Computed values

Within PBEsol+DMFT, NiCuSrP2 (F222, orthorhombic) (chemically ordered, F222) is found to have a calculated electronic band gap of 0.00 eV. Within DFT (r2SCAN), HgSn3S4 (P-43m, cubic) is found to have a calculated electronic band gap of 0.00 eV. Within B3LYP, Rb2AgYF6 (Fm-3m) (on the lattice of Rb2KYF6) is found to have a calculated electronic band gap of 5.20 eV. Experiment gives FeGaO3 (Pna21) a band gap of 2.3 eV (approximate value). FeGaO3 (P63/mmc) was studied in hybrid DFT (HSE06), where its calculated electronic band gap equals 3.13 eV. CrSn2O6 (P42/mnm) (-2.4% uniaxial strain along [110], other dimensions held) was studied in DFT (r2SCAN), where its calculated electronic band gap equals 0.33 eV. Ag3PSe4 (Pmn21, orthorhombic) (under biaxial strain of +1.5% in the (001) plane) was studied in hybrid DFT (HSE06) (remark: doubtful: this method may have relaxed the cell to another structure than the given one), where its calculated electronic band gap equals 1.35 eV. Ni2Co4WMo (Cmmm, orthorhombic) (+2.4% (010) biaxial strain, out-of-plane dimension fixed) was studied in BLYP, where its calculated electronic band gap equals 0.00 eV. Within r²SCAN+D3(BJ), CH3N3O2S (P-1, triclinic) (under 1 GPa pressure) is found to have a calculated electronic band gap of 4.42 eV. Within hybrid DFT (HSE06), ZnBiNO (P4/nmm) (at 12 GPa) is found to have a calculated electronic band gap of 1.64 eV. Ca2GeS4 (P21/m) (+2.4% uniaxial strain along [001]) was studied in DFT (r2SCAN), where its calculated electronic band gap equals 2.58 eV. AlAuCu2 (P4/mmm, tetragonal) (lattice fixed to that of Pd2AuAl) was studied in DFT-PBEsol, where its calculated electronic band gap equals 0.00 eV. CSe2 (carbon diselenide) (Pa-3, cubic) (under 0.5 GPa pressure) was studied in GLLB-SC, where its calculated electronic band gap equals 3.45 eV. Within DFT (r2SCAN), Sc2Si3 (Immm, orthorhombic) (lattice fixed to that of Sc2Ge3) is found to have a calculated electronic band gap of 0.00 eV. BaSrHgGe (F-43m) (on the lattice of BaSrHgSn) was studied in DFT (LDA) (remark: doubtful: the gap is so narrow that the bands may be crossed or inverted), where its calculated electronic band gap equals 0.04 eV. VCu8 (I4/mmm) (+1.5% uniaxial strain along [001]) was studied in hybrid DFT (HSE06) (remark: not the ground state), where its calculated electronic band gap equals 0.00 eV. Ba2SnO2Te2 (P21/m) was studied in HSEsol, where its calculated electronic band gap equals 2.07 eV.